Simulation summary

| Crystal | Symmetry | System | Theory | Remark | Result |
|---|---|---|---|---|---|
| ordered Sn0.4Si0.6 | Cm | +1% biaxial strain in the (001) plane | r2SCAN meta-GGA | doubtful: the gap is so narrow that the bands may be crossed or inverted | calculated smallest direct gap 0.198 eV |
| copper aluminum titanium oxide (CuAlTi2O6) | R3 | -1.5% biaxial strain in the (0001) plane | DFT (PBEsol) | doubtful | average electron effective mass 2.84 m_0 |
| ordered Hf1.5Ti0.5NbN3 | C2/m | -3% uniaxial strain along [001] | r2SCAN meta-GGA | - | cell parameter a 13.75 angstrom; b-axis lattice constant 3.188 angstrom; cell length c 6.098 angstrom; volumetric mass density 10.91 g/cm³; mean distance to the closest neighbouring atom 2.182 angstrom; minimum first-shell distance around Hf 2.155 angstrom |
| O6Si2Sn | C222 | - | MACE-MPA-0 (machine-learned potential) | - | V/N 16 A^3/atom |
| Cd4S3Se | P3m1 | - | r2SCANh | - | calculated smallest direct gap 1.701 eV |
| SnGe3S4 | Pm | - | rSCAN | - | average electron effective mass 0.25 m_0 |
| SiGe | R-3m | +1% biaxial strain in the (0001) plane | PET-MAD-S 1.6 (machine-learned potential) | - | lowest zone-center optical phonon frequency (negative if imaginary) 80.91 cm^-1 |
| Al2AsSb | R3m | - | DFT-LDA | without LO-TO splitting | highest Γ-point phonon frequency 362 cm^-1 |
| B5GaN3P3 | Amm2 | - | PBE+D3(BJ) | - | maximum first-shell bond length around phosphorus 1.987 angstrom |
| MgO5Se2 | C2/c | - | PBE+D3(BJ) | - | direction-averaged hole mass mh (harmonic mean) 1.946 m_0 |
| CHf2N2V | P-3m1 | - | DFT (PBE) | doubtful | average DOS within approximately ±0.2 eV of the Fermi level 0.455 states/eV per atom |
| AlBiO6ScTi | R3 | -1.6% biaxial strain in the (0001) plane | CHGNet 0.3.0 (machine-learned potential) | - | ΔE vs. the undeformed cell 4.208 meV atom⁻¹; mean biaxial stress (tension positive) -3.647 GPa |
| Mn3Co3Pt2 intermetallic | P4mm | -1.2% uniaxial strain along [110] | r2SCAN meta-GGA | not the ground state | net magnetic moment μ 2.2 Bohr magnetons per atom |
| cadmium tin oxide (CdSnO2) | P4mm | on the lattice of PbSnO2 | HSE06@PBE | - | calculated E_gap 1.1 eV |
| sodium vanadium molybdenum oxide (NaVMo2O8) | C2/c | - | PBE+U | - | net magnetic moment μ 0.0 Bohr magnetons per atom |
| Al3As2In3PSb3 | Cm | at 0.5 GPa | PBE0 | - | calculated smallest direct gap 1.399 eV |